Calculated properties

TPSS predicts that ordered W₀.₅Mo₀.₅SSe (No. 156) (remark: doubtful: it includes the strain energy of another functional's geometry) has a formation energy from the elements of -0.70 eV atom⁻¹.